Compound; Symmetry; Case; Method; Remark; Result
a-InGaZnO4 (6.9 OH/nm²); -; band of the O-H stretch of hydrogen-bonded OH bonded to two Zn (one mode per cell) at the reacting site before the step O-SiH2(NEt2)* + H2O → O-SiH2(OH)* + HNEt2 (earlier: SiH2(NEt2)2 binds at O-H and loses NEt2 as HNEt2), simulation cell of 1.2 nm²; r²SCAN+rVV10; "such values missed their lab check in r2SCAN+rVV10; one small patch, and a learned potential made the glass"; "ν̃_harm 3651 cm-1; harmonic frequency with H replaced by D 2658 cm-1"
uncovered (110) face of molybdenum; -; band of the antisymmetric deformation of CH3 bonded to Si (2 modes per cell) at the reacting site after the step SiMe3(NMe2) → SiMe3* + NMe2*, simulation cell of 1.1 nm²; DFT-PBEsol; "such values missed their lab check in r2SCAN+rVV10; the product may have lower forms"; intensity-weighted average harmonic wavenumber 1368 cm-1
Al2O3 on As-terminated In0.5Ga0.5As(001); -; "As dangling bond (backed by one As, one Ga and one In) with added F (charge -1; spin moment 1 μB; 0.2 Å into the In0.5Ga0.5As from the interface; nearest its centre are F at 1.4 Å, As at 1.4 Å and Al at 2.8 Å) in a stack"; PBEsol on HSE06 geometries; "atoms' shifts narrowly missed their lab check; one small model of the interface; the alloy is an ordered stand-in; the passivant doesn't stay bonded at the defect; the defect has rebonded away from its first site"; "initial-state O 1s XPS shift produced by the defect at a single atomic site 3.4 Å from its center -0.31 eV; defect-induced chemical shift of the aluminum 2p binding energy (initial state, one atom, lower-valued of 2 environments at 3.4 Å from the defect centre) -0.59 eV; defect-induced initial-state Al 2p binding-energy shift for one atom 3.4 Å from the defect center (higher-valued of 2 site types at that distance) -0.24 eV; initial-state Ga 2p XPS shift produced by the defect at a single atomic site 3.5 Å from its center -0.16 eV; initial-state As 3d XPS shift produced by the defect at a single atomic site 3.6 Å from its center -0.18 eV; defect-induced initial-state O 1s binding-energy shift averaged over 2 atoms 3.9 Å from the defect center -0.69 eV"
monoclinic hafnium oxide; P21/c; Nb-on-Hf substitution adjacent to a Si-on-Hf substitution, net magnetization 1 μB (q = 0), 2 μB (q = -1), metastable geometry for q = 0; DFT-HSE06; "the host also self-traps holes; such energies were too low in their lab check"; "vertical luminescence energy for valence-band hole capture, initial defect charge -1 3.45 eV; vertical optical transition energy for hole ionization at q = 0 5.22 eV"
product complex of the gas-phase ligand exchange Cu(dmap)2 + Zn(C2H5)2 → Cu(C2H5)(dmap) + Zn(C2H5)(dmap); -; "doublet; dmap: 1-dimethylamino-2-propoxide"; ωB97X-D3(BJ); -; "scissile Cu–O bond distance 2.03 Å; Cu-O MBO (bond broken on reaction) 0.67; scissile Zn–C bond distance 4.54 Å; Zn-C MBO (bond broken on reaction) 0.00; r(Cu–C) for the bond made in the reaction 1.97 Å; Mayer bond index of the Cu-C bond that the reaction creates 0.97"
amorphous In-Ga-Zn-O (In:Ga:Zn = 10:1:1); -; "Ga atom (with a share of the trapped electrons; neighbours O at 1.91, 1.92 and 1.96 Å; nearest metal In at 2.80 Å; 1.59 Å from the defect) at an O vacancy with one H 3.3 Å away (charge -1; as H on metal; the missing O was bonded to 2 Ga and 1 Zn; the metals nearest to the vacant site are Ga at 1.6 Å, In at 2.0 Å, Ga at 2.2 Å, Zn at 3.3 Å and In at 3.7 Å)"; DFT-r2SCAN; "such values missed their lab check; a learned potential made the glass; it may ionize in a larger cell; metals trap two of the electrons, and in HSE06 such forms are almost never as stable as charge +1; includes a lasting rearrangement of the glass"; "gallium-71 quadrupolar coupling C_Q -17.8 MHz; electric-field-gradient (EFG) asymmetry η 0.83"
hydroxylated alpha-Al2O3 (0001) surface with 15.3 bridging OH groups per square nanometre; -; "reaction O-AlEt2* + H2O2 → O-AlEt(OEt)* + H2O (oxidant's insertion; following O-H* + AlEt3 → O-AlEt2* + C2H6; the grafted Al is bonded to one O and one OH of the surface), surface supercell of 1.37 nm²"; transition-state theory on RPBE//r²SCAN+rVV10; not checked against measurements; "log10 of the rate in s⁻¹ per unoccupied site for gas-phase reactant at 1 Torr crossing the barrier at 100 °C -3.9; log10 of the rate in s⁻¹ per unoccupied site for gas-phase reactant at 1 Torr crossing the barrier at 200 °C -2.8; log10 of the rate in s⁻¹ per unoccupied site for gas-phase reactant at 1 Torr crossing the barrier at 300 °C -2.1; log10 of the rate in s⁻¹ per unoccupied site for gas-phase reactant at 1 Torr crossing the barrier at 400 °C -1.6; log10 of the surface reaction rate constant in s⁻¹, starting from the adsorbed state, at 100 °C 4.1; log10 of the surface reaction rate constant in s⁻¹, starting from the adsorbed state, at 200 °C 5.8"
reaction TiCpCl* → TiCl* + (Cp)* on Si/Ti-terminated C54-TiSi2(131) (axes a < b < c); -; -; r²SCAN+rVV10//rev-vdW-DF2; "the same calculation in rev-vdW-DF2 missed its lab check; the saddle has no imaginary mode on a rigid slab; the surface itself rearranges; DFT didn't follow the whole path"; forward barrier E_a,fwd, referenced to the adsorbed reactant 1.42 eV